Calculated properties

1. amorphous-phase GeS2, reaction Ge-S + NH3 → Ge-NH2 + H-S of one molecule with one Ge-S bond, one bond selected for low E_product, r = 2.42 Å, θ(Ge–S–Ge) = 89°, nearest neighbors of attacked Ge: 2 S, of leaving S: 2 Ge: r2SCAN+rVV10 (remark: barely checked against measurements; a learned potential made the glass; probably about 0.2 eV too low, to judge by coupled cluster on molecules; the highest of 2 saddles; includes a lasting rearrangement of the glass) ETS (vs. free gas + empty glass) 0.33 eV
2. gaseous SiI2(CH3)(N(CH3)2): ωB97X-D3(BJ) electric dipole magnitude 2.74 D
3. amorphous In-Ga-Zn oxide (In:Ga:Zn = 2:1:2), O atom (bonded to 3 In and 1 Zn; 3.08 Å from the defect) at an O vacancy holding one H (charge +1; as H on metal; the missing O was bonded to 2 In and 1 Ga; nearest metals In at 2.0 Å, Ga at 2.0 Å, In at 2.1 Å, Ga at 3.2 Å and Zn at 3.6 Å): HSE06 on r2SCAN geometries (remark: such values missed their lab check; a learned potential made the glass; includes a lasting rearrangement of the glass) electric quadrupole coupling constant C_Q of the O-17 nucleus -1.42 MHz
4. hexagonal La2O3, vanadium atom occupying a lanthanum lattice site, total magnetic moment 2 μB for q = 0 and 3 μB for q = -1: HISS (remark: such values missed their lab check) vertical defect-to-conduction-band transition energy, initial charge -1 3.64 eV
5. gaseous Rh(EtCp), name: (ethylcyclopentadienyl)rhodium: G0W0@ωB97X-D3(BJ)//ωB97X-D3(BJ) (remark: not checked against measurements) EB of occupied level 7 (numbered from the HOMO, degenerate levels grouped) 9.0 eV, EB of occupied level 8 (numbered from the HOMO, degenerate levels grouped) 10.1 eV, EB of occupied level 9 (numbered from the HOMO, degenerate levels grouped) 12.0 eV, EB of occupied level 10 (numbered from the HOMO, degenerate levels grouped) 12.3 eV, EB of occupied level 11 (numbered from the HOMO, degenerate levels grouped) 12.5 eV, EB of occupied level 12 (numbered from the HOMO, degenerate levels grouped) 13.0 eV
6. alpha-cristobalite SiO2 (101) surface carrying 4.9 × 10¹⁴ single silanols/cm², band of the Si-O stretch of OH bonded to Si (mixed with the motion of the slab's own bonds; the lower in wavenumber of 2 such; one mode per cell) at the reacting site before the step O-HfI3* + H2O → O-HfI2(OH)* + HI (earlier: HfI4 binds at O-H and loses I as HI), supercell cross-section 1.6 nm²: r2SCAN+rVV10 average bond length for the stretching mode 1.634 Å, axial component of the bond's Cartesian interatomic force constant 25.0 eV/Å², contrib. of named motion to band 64 %
7. a shorted capacitor of polar (Pca21) Hf0.5Zr0.5O2 (111) between Ru(0001) electrodes, 6 cation planes thick, ordered alloy, hcp Ru strained to fit the film, abrupt single-domain model, polarization counted from cubic fluorite, with Pt in place of the metal of the electrode's first plane at its top interface, polarized away from the top interface, at the interface that the polarization points away from: r2SCAN+rVV10 (remark: not checked against measurements) area-normalised count of contacts from film zirconium to electrode platinum 8.8 per nm², minimum distance between Zr in the film and Pt in the electrode 3.22 Å, ⟨d⟩ of Zr(film)–Pt(electrode) contacts 3.43 Å
8. O_Ti in TiSi2(111) (C54 phase, Si-terminated, site depth 1.0 Å), shortest axis a, longest axis c, oxygen relaxes out of the lattice site: rev-vdW-DF2 (remark: the clean surface is partly reconstructed) shortest d(O–Ti) 2.20 Å
9. bare α-Al2O3(0001), band of the rock of CH3 bonded to N (the 3rd highest in wavenumber of 4 such; one mode per cell) at the reacting site after the step SiMe2(NMe2)2 → SiMe2(NMe2)* + NMe2*, 1.4 nm² cell: rev-vdW-DF2 (remark: not checked against measurements; other bonds also changed, which the equation doesn't show; the product may have lower forms) infrared band strength per cell for out-of-plane polarisation 1.7 km/mol
10. acetylacetonate (acac*) → CH3CCHC(CH3)O* + O* over Al-terminated Ni2Al3(10-11), acac: acetylacetonate: optB88-vdW//rev-vdW-DF2 (remark: the same calculation in rev-vdW-DF2 missed its lab check) activation barrier relative to the adsorbed reactant 0.17 eV
11. non-crystalline In-Ga oxide of metal composition In:Ga = 1:1, O atom (bonded to 3 Ga; 2.84 Å from the defect) at an O vacancy (charge +2; the missing O was bonded to 1 In and 2 Ga; nearest metals Ga at 2.1 Å, In at 2.3 Å, Ga at 2.4 Å, Ga at 3.0 Å and In at 3.5 Å): r2SCAN meta-GGA (remark: such values missed their lab check; a learned potential made the glass) electric quadrupole coupling constant C_Q of the O-17 nucleus 5.01 MHz, asymmetry ηQ of the quadrupole coupling tensor 0.45
12. WSe2, lattice W atom given an initial recoil energy, 2H polytype, bonded to 6 Se, 150-atom cell at 0 K, r2SCAN+rVV10 lattice, recoil about 3° off [10-10] and 65° from a bonded neighbour, impact parameter 1.5 Å to the W atom 2.9 Å ahead, single trajectory at 29.7 eV recoil energy: r2SCAN molecular dynamics primary knock-on atom (PKA) kinetic energy Ek at a simulation time of 9.12 fs 27.42 eV, primary knock-on atom (PKA) kinetic energy Ek at a simulation time of 13.35 fs 25.41 eV, primary knock-on atom (PKA) kinetic energy Ek at a simulation time of 20.03 fs 22.44 eV, primary knock-on atom (PKA) kinetic energy Ek at a simulation time of 29.56 fs 18.55 eV, primary knock-on atom (PKA) kinetic energy Ek at a simulation time of 44.22 fs 7.72 eV, primary knock-on atom (PKA) kinetic energy Ek at a simulation time of 65.75 fs 0.92 eV